{"formula": "Cu3 Mg1 Ni2", "sg": "R-3m", "case": "(0001)-oriented surface, film thickness 18.8 Å", "xc": "HSE06", "calculated band-gap energy [eV]": 0.00}
{"formula": "Mo2VSe2Te4", "sg": "P3m1", "case": "Bi substituting for Se (site 1 of 2), 1 in 8", "xc": "TM", "largest atomic spin magnetic moment [μB]": 1.168}
{"formula": "F6 In1 V1 Zn1", "sg": "P312", "case": "(11-20)-oriented surface, film thickness 10.7 Å", "xc": "HSE06", "ionization potential [eV]": 6.94}
{"formula": "Fe2Ge", "case": "(110) film, about 11 Å thick, with Ru for the outermost Fe", "xc": "PBEsol", "magnetic moment [Bohr magnetons per atom]": 0.80}
{"formula": "Ba2 O6 Sn1 Ti1", "sg": "Amm2", "xc": "Hartree-Fock", "calculated maximum bandgap in the neighbourhood of the Fermi energy [eV]": 12.74, "calculated HOMO-LUMO energy gap ΔE_HL [eV]": 12.74}
{"formula": "Fe1 P1 Te1", "sg": "P21/c", "case": "(001)-oriented surface, film thickness 5.5 Å", "xc": "HSE06", "calculated band-gap energy [eV]": 0.00}
{"formula": "stishovite (SiO2)", "sg": "P42/mnm", "xc": "revTPSS", "remark": "doubtful: it includes the strain energy of another functional's geometry", "enthalpy of formation [eV per atom]": -2.75, "experiment": "formation enthalpy -874.4 kJ/mol (stishovite, 298 K)"}
{"formula": "Ag1 Cu3 Pt1", "sg": "I4mm", "xc": "HSE06", "near-Fermi-level density of states (DOS, window half-width ≈ 0.4 eV) [states/eV per atom]": 0.250}
{"formula": "Hf1 Mo1 N6 Nb4", "sg": "R3", "xc": "r2SCAN", "near-Fermi-level density of states (DOS, window half-width ≈ 0.4 eV) [states/eV per atom]": 0.181}
{"formula": "stannite Cu2CdGeSe4", "sg": "I-42m", "case": "Cr substituting for Cd, 1 in 4", "xc": "r2SCAN", "net μ_spin per cell [μB]": 4, "largest atomic spin magnetic moment [μB]": 3.684}
{"formula": "Al3 Ir1", "sg": "P63/mmc", "case": "Pt atom occupying an Ir lattice site, 5.56% Pt-doped", "xc": "r2SCAN", "near-Fermi-level density of states (DOS, window half-width ≈ 0.4 eV) [states/eV per atom]": 0.200}
{"formula": "Ga3 In1 Se4", "sg": "Cm", "case": "freestanding sheet, 2 monolayers", "xc": "rVV10", "remark": "doubtful", "electron affinity [eV]": 4.79}